Simulation summary

Al(111) with Cr in a quarter of its top layer by RPBE (remark: the added element's arrangement is assumed) -> vacuum work function 4.0 eV
encounter complex in the gas-phase protolytic reaction of TiI4 with CH3CH2OH yielding Ti(CH3CH2O)I3 and HI, spin singlet by ωB97X-D3(BJ) -> r(Ti–I) of the scissile bond 2.58 angstrom, Mayer bond index of the Ti-I bond that the reaction cleaves 1.10, r(H–O) of the scissile bond 0.97 angstrom, Mayer bond index of the H-O bond that the reaction cleaves 0.92, r_Ti–O (bond formed during the reaction) 2.18 angstrom, Mayer bond order for the titanium–oxygen bond established in the course of the reaction 0.33
As replacing Ga near the interface between an Al2O3 overlayer and cation-terminated In0.5Ga0.5As(001), 0.6 Å into the In0.5Ga0.5As from interface 1, its upper cation-terminated (001) face against Al2O3 by r2SCAN (remark: one site in one model; shallow levels aren't counted) -> thermodynamically stable charge state for EF at the In0.5Ga0.5As valence band maximum 2 e, stable charge state at the CBM of In0.5Ga0.5As 0.00 e
HZO (HfZrO4) [P21, monoclinic], Ti_Hf defect, ordered alloy, at the chemical-potential limit that minimizes the defect formation energy, μ_Ti = -7.8 eV and μ_Hf = -9.21 eV referenced to the elements by r2SCAN with HSE06 band edges (remark: not checked against measurements) -> defect formation energy at the valence band maximum (q = -3) 14.96 eV, defect formation energy at the valence band maximum (q = -4) 20.46 eV
adsorbed C2H4 on a bare β-Si3N4 (0001) surface, not dissociated, surface concentration 0.67E14 cm-2 by rev-vdW-DF2//r2SCAN+rVV10 (remark: not checked against measurements; the surface is metastable, as it has a lower form) -> E_ads (negative for stable adsorption) -2.58 eV
t-zirconium dioxide, Er_Zr defect, chemical potentials referenced to the elemental phases by HSE06 (remark: a hybrid suits this metal reservoir poorly; the guest's 4f shell is frozen; not checked against measurements) -> defect formation energy at the valence band maximum (q = +1) 0.59 eV
fluorinated α-Al2O3 (0001) surface with an F coverage of 10.2 nm⁻², ligand transfer F* + Si(CH3)3(NMe2) → NMe2* + SiF(CH3)3, which hands NMe2 to a top Al atom (originally bonded to 2 O and 2 F), 1.37 nm² supercell by rev-vdW-DF2//r2SCAN+rVV10 (remark: r2SCAN+rVV10 missed its lab check on barriers; the starting site has a lower form) -> activation energy Ea, referenced to the adsorbed state 1.18 eV, energy of the TS referenced to the separated reactants -0.17 eV, reverse reaction barrier with the products still adsorbed 0.18 eV, maximum energy climb along the path through desorption, from any state to a later one 1.18 eV
amorphous indium-zinc oxide (1:1 In:Zn), O atom (of a hydroxyl; neighbours In at 2.19 Å (which has 5 O), In at 2.27 Å (6 O), In at 2.29 Å (6 O); H at 0.987 Å; 0.99 Å from the defect) at interstitial H (charge +1; as a hydroxyl; nearest metals In at 2.6 Å, In at 2.7 Å, In at 2.8 Å, Zn at 3.0 Å and In at 3.1 Å) by LAK on r2SCAN geometries (remark: such values missed their lab check; a learned potential made the glass) -> ¹⁷O quadrupolar coupling constant C_Q -5.41 MHz, electric-field-gradient (EFG) asymmetry η 0.40
bare Ir(111), W atom (bonded to 6 Cl, and to Ir of the surface) of intact adsorbed WCl6, coverage 0.98 per nm² by r2SCAN on r2SCAN+rVV10 geometries (remark: at best metastable, as a reacted form is lower) -> net Bader charge of the tungsten atom in the ground state 2.03 e, QTAIM charge of W in the presence of the core hole, including the hole's charge 1.56 e, increase in the adsorbate's Bader electron population with the core hole (an overestimate of the charge transfer) 1.16
ferroelectric orthorhombic (Pca2_1) Hf0.5Zr0.5O2 with 1.56% uncompensated oxygen vacancies (per O site), (001) thin film, in-plane biaxial strain 0%, one Hf16Zr16O63 quasirandom supercell, homogeneous ferroelectric switching along the Pbcm path in which O²⁻ penetrates the cation planes by r2SCAN+rVV10 -> transition-state cell volume normalised by the number of cation sites 32.43 Å³, calculated band gap (at the transition state) 2.1 eV
amorphous indium-zinc oxide (2:1 In:Zn), Zn atom (bonded to 4 O; 3.86 Å from the defect) at an O vacancy (charge 0; the missing O was bonded to 4 In; nearest metals In at 1.4 Å, In at 2.0 Å, In at 2.4 Å, In at 2.8 Å and Zn at 3.7 Å) by HSE06 on r2SCAN geometries (remark: such values missed their lab check; a learned potential made the glass) -> ⁶⁷Zn quadrupolar coupling constant C_Q 18.7 MHz
reaction cyclo[CCCHCHCH]* → CCHCHCHC* on Al/Cu-terminated θ-CuAl2(101) by harmonic transition-state theory on RPBE//rev-vdW-DF2 -> log10 k_fwd (s⁻¹) at 200 °C -1.5, log10 k_fwd (s⁻¹) at 300 °C 1.1, log10 k_fwd (s⁻¹) at 400 °C 3.0, common logarithm of the rate constant of the back reaction in s⁻¹ at 300 °C 10.8